* CoZnO<sub>2</sub> in P3m1, spins ferromagnetic: DFT (r2SCAN) magnetic moment per atom 0.75 Bohr magnetons per atom